First-principles data

1. ZrTiPdIn in P4mm, (110) surface, 12.8 Å film: HSEsol work function 4.12 eV
2. BaLaPd$_2$Sb$_2$ in P$\bar{3}$m1, (11$\bar{2}$0) surface plane, 4.6 Å slab: r2SCAN work function 4.16 eV
3. CuNi$_3$Sn$_2$Sb in Cm, (010) surface plane, 9.9 Å slab: PBEsol work function 4.64 eV
4. YTi$_2$Al$_4$ in I4/mmm, (100) surface plane, 6.8 Å slab: PBEsol work function 4.41 eV
5. SrCa$_2$Ga$_2$ in I4/mmm, (100) surface plane, 9.7 Å slab: r2SCAN work function 2.61 eV
6. MgZrZn$_2$ in P4/mmm, (110) surface plane, 4.4 Å slab: PBEsol work function 3.52 eV
7. AgCu3 in R-3m, (11-20) surface, 4.0 Å film: r2SCAN+D3(BJ)-ATM work function 4.29 eV
8. Au$_5$Cu, (010) surface slab, approximately 8 Å in thickness, {11-20}-oriented in the parent hexagonal frame, lithium in place of the outermost gold: optPBE-vdW work function 3.15 eV
9. Ba2ZnSn in P21/m, (010) surface, 9.6 Å film: PBEsol work function 2.58 eV
10. RhAl2 in P-62m, (10-10) surface, 12.3 Å film: PBEsol work function 4.64 eV
11. Sn$_2$Te$_3$ in R$\bar{3}$m, two-dimensional structure, 3 monolayers: PBEsol work function 4.86 eV
12. Mg$_3$PdAl$_3$Ge$_2$ in P$\bar{6}$2m, (10$\bar{1}$0) surface plane, 5.8 Å slab: PBEsol work function 4.17 eV
13. V$_3$Ru in Fm$\bar{3}$m, (110) surface plane, 10.4 Å slab: HISS work function 4.87 eV
14. Sr2PtAl in R3m, (11-20) surface, 8.7 Å film: PBEsol work function 3.06 eV
15. Sc3Zr2Co2 in C2/m, (001) surface, 7.4 Å film: HSE06 work function 2.65 eV
16. δ′-dititanium nitride, (101) surface plane, 7.4 Å slab: r2SCAN work function 2.79 eV